1. non-crystalline SiO2 with 4.1 surface OH groups per square nanometer, reaction O-H* + Cu(hfac)2 → O-Cu(hfac)* + Hhfac (Cu(hfac)2 = bis(hexafluoroacetylacetonato)copper) at a full inhibitor layer of (dimethylamino)trimethylsilane (bound by SiMe3(NMe2) + H* → SiC3H9* + C2H7N; 2.8 per nm²), less one molecule per cell,, supercell area 1.45 nm², p_gas = 10 Pa: transition-state theory on optB88-vdW//r2SCAN+rVV10 (remark: not checked against measurements; an unconfirmed saddle; one patch of a glass that a learned potential made; the slab has a lower form; with estimated vibrations) activation energy for reaction out of the adsorbed state from the Arrhenius equation at 250 °C 1.20 eV, log10 of the surface reaction rate constant relative to the adsorbed state, k in s⁻¹, T = 250 °C 0.7, log10 of the reverse rate constant in s⁻¹ at 250 °C 10.9, log10 of the reaction probability at 250 °C -6.6